DFT results

Crystal; Symmetry; Case; Theory; Remark; Result
Pt4Ge2As3Se3; P21; (001) surface plane; the study of adsorption in HSE06 (starting from r2SCAN's structures); -; "E_ads(H) from HSE06 -0.22 eV; E_ads(S) from HSE06 0.32 eV; E_ads(H) − E_ads(S) (HSE06) -0.53 eV"
YTiO2N; P212121; (010) surface, slab: large; the study of adsorption in HSE06 (starting from r2SCAN's structures); -; E_ads(H) from HSE06 -0.49 eV
SrCa2Al6C6; P-31m; (2-1-11) surface plane, slab: large; the study of adsorption in HSE06 (starting from r2SCAN's structures); -; E_ads(H) from HSE06 -0.16 eV
Ga4Al2O9; C2/m; (100) surface plane; the study of adsorption in HSE06 (starting from r2SCAN's structures); at this coverage; E_ads(H) from HSE06 1.54 eV
TiW7; P4/mmm; (100) surface plane; the study of adsorption in HSE06 (starting from r2SCAN's structures); -; E_ads(H) from HSE06 -1.16 eV
Ba3GaSe5; P-1; (010) surface plane, slab: large; the study of adsorption in HSE06 (starting from r2SCAN+rVV10's structures); -; E_ads(H) from HSE06 0.81 eV
Ni9Pd4SiTe25; P3; (0001) surface plane; the study of adsorption in HSE06 (starting from r2SCAN's structures); on one of two sides that nearly tie; "E_ads(H) from HSE06 -0.39 eV; E_ads(H) − E_ads(S) (HSE06) 0.10 eV"
Nb3Al2C2; I4/mmm; (110) surface plane; the study of adsorption in HSE06 (starting from r2SCAN's structures); -; E_ads(H) from HSE06 -0.50 eV
Pt3In2; P63/mmc; (0001) surface; the study of adsorption in HSE06 (starting from r2SCAN's structures); -; "E_ads(H) from HSE06 -0.69 eV; E_ads(S) from HSE06 -0.33 eV; E_ads(H) − E_ads(S) (HSE06) -0.36 eV"
Ni3Sn2Sb; Immm; (001) surface; the study of adsorption in HSE06 (starting from r2SCAN's structures); on one of two sides that nearly tie; E_ads(H) from HSE06 -0.26 eV
TmTa2Pt15Sn2; R-3m; (0001) surface; the study of adsorption in HSE06 (starting from r2SCAN's structures); -; "E_ads(H) from HSE06 -0.47 eV; E_ads(S) from HSE06 -0.83 eV; E_ads(H) − E_ads(S) (HSE06) 0.36 eV"
CuAlSi2P4; Pc; (010) surface, slab: large; the study of adsorption in HSE06 (starting from r2SCAN's structures); -; E_ads(H) from HSE06 -0.41 eV
Hf5Ge4; P41212; (110) surface plane; the study of adsorption in HSE06 (starting from r2SCAN's structures); -; "E_ads(H) from HSE06 -1.43 eV; E_ads(N) from HSE06 -3.02 eV; E_ads(H) − E_ads(N) (HSE06) 1.59 eV"
ZrPdAu; Pnma; (210) surface plane; the study of adsorption in HSE06 (starting from r2SCAN's structures); -; "E_ads(H) from HSE06 -0.54 eV; OH adsorption energy (HSE06) -1.43 eV; HSE06 adsorption energy difference E_ads(H) − E_ads(OH) 0.88 eV"
Ti4Ta2C5; C2/m; (131) surface plane; the study of adsorption in HSE06 (starting from r2SCAN's structures); -; E_ads(H) from HSE06 -0.92 eV
YAu3Zn2; Cmmm; (010) surface; the study of adsorption in HSE06 (starting from r2SCAN's structures); -; "E_ads(H) from HSE06 0.00 eV; CO adsorption energy (HSE06) -0.23 eV; HSE06 adsorption energy difference E_ads(H) − E_ads(CO) 0.23 eV"
GaVF5; C2/c; (10-1) surface plane, slab: large; the study of adsorption in HSE06 (starting from r2SCAN's structures); -; E_ads(H) from HSE06 0.48 eV
Sr4TcO6; R-3c; (11-20) surface plane, slab: large; the study of adsorption in HSE06 (starting from r2SCAN's structures); -; E_ads(H) from HSE06 0.09 eV
CdIn2GeP4; I-42m; (102) surface plane, slab: large; the study of adsorption in HSE06 (starting from r2SCAN+rVV10's structures); -; E_ads(H) from HSE06 -0.27 eV
BiCo2SbS2; P21; (001) surface; the study of adsorption in HSE06 (starting from r2SCAN+rVV10's structures); -; E_ads(H) from HSE06 -0.94 eV
Ti5Al7; C2/m; (001) surface plane; the study of adsorption in HSE06 (starting from r2SCAN's structures); -; "E_ads(H) from HSE06 -0.51 eV; E_ads(N) from HSE06 -1.41 eV; E_ads(H) − E_ads(N) (HSE06) 0.91 eV"
BeZn2Si3As6; Fdd2; (010) surface plane; the study of adsorption in HSE06 (starting from r2SCAN's structures); -; E_ads(H) from HSE06 -0.28 eV
ZnIn2SiP4; Pc; (010) surface plane; the study of adsorption in HSE06 (starting from r2SCAN+rVV10's structures); -; E_ads(H) from HSE06 0.23 eV
TiAl2; I41/amd; (116) surface; the study of adsorption in HSE06 (starting from r2SCAN's structures); -; "E_ads(H) from HSE06 -0.86 eV; E_ads(N) from HSE06 -2.06 eV; E_ads(H) − E_ads(N) (HSE06) 1.19 eV"